Calculated properties

We ran DFT-r2SCAN on CaDyTiNbO4N2 (Pc) and found that its volumetric mass density is 6.08 g cm⁻³ and its formation energy with respect to competing phases is 40 meV/atom.
We ran DFT-r2SCAN on cubic Ti3NiPd2O (Fd-3m) and found that its volumetric mass density is 7.80 g cm⁻³, its formation energy with respect to competing phases is 108 meV/atom, its energy of cohesion is 5.36 eV/atom and its DOS at the Fermi level is 0.66 per eV per atom.
We ran DFT-r2SCAN on cubic DyNi4In (F-43m) and found that its volumetric mass density is 10.04 g cm⁻³, its formation energy with respect to competing phases is -28 meV/atom and its DOS at the Fermi level is 0.70 per eV per atom.
We ran DFT-r2SCAN on Ca4TlPb3 (P4/mmm) and found that its volumetric mass density is 6.87 g cm⁻³, its formation energy with respect to competing phases is 17 meV/atom, its energy of cohesion is 2.98 eV/atom and its DOS at the Fermi level is 0.50 per eV per atom.
When WC-type MoN (P-6m2) is calculated with DFT-PBEsol, the volumetric mass density is 9.22 g cm⁻³, the formation energy with respect to competing phases is 111 meV/atom and the DOS at the Fermi level is 0.53 per eV per atom. When MoN (hexagonal) is measured, the density is 9.18 g/cm³ (theoretical (full) density).
When orthorhombic ordered Ba0.5Ca0.5LaOF3 (Pmma) is calculated with DFT-r2SCAN, the volumetric mass density is 5.11 g cm⁻³, the formation energy with respect to competing phases is 31 meV/atom and the energy of cohesion is 6.07 eV/atom.
We ran DFT-PBEsol on hexagonal ThAl2 (P6/mmm) and found that its volumetric mass density is 6.95 g cm⁻³, its formation energy with respect to competing phases is -34 meV/atom and its DOS at the Fermi level is 0.20 per eV per atom. Measurements on it find a density of 6.822 g/cm³ (X-ray density).
We ran r²SCAN+rVV10 on monoclinic AgCuSnTe3 (P21/m) and found that its volumetric mass density is 7.15 g cm⁻³, its formation energy with respect to competing phases is 84 meV/atom, its energy of cohesion is 3.13 eV/atom and its DOS at the Fermi level is 0.46 per eV per atom.